| Crystal | Symmetry | Case | Theory | Remark | Surface energy per unit area [J m⁻²] |
|---|---|---|---|---|---|
| InGa2Al2As5(11-20) surface | R3m, #160 | thickness t = 6.2 Å | DFT (r2SCAN) | doubtful: it includes the strain energy of another functional's geometry | 0.8 |